DFT results

Formula & Space group & System & Method & Remark & Surface energy [J/m2] \\
\hline
NbCuGaAl & Pmmm & (100) surface & r2SCAN & - & 1.93 \\
K6Mg3As4S13(01-12) & #161 & - & r2SCAN & may be polar & 0.38 \\